DFT results

Within LDA, a (100) slab of monoclinic Ag7Cu2 (C2/m) (thickness t = 13.0 Å) is found to have a work function of 4.58 eV.